First-principles data

According to hybrid DFT (HSE06), substitutional C on the Si site near the SiO<sub>2</sub>/4H-SiC(1-100) interface (site coordinated to 4 C in the 4H-SiC layer, at a distance of 2.0 Å from interface 1) (remark: one site in one model; shallow levels aren't counted) has a trap charge state in equilibrium with E<sub>F</sub> at E<sub>v</sub> of 4H-SiC of 1 e and a stable charge state at the CBM of 4H-SiC of -1 e.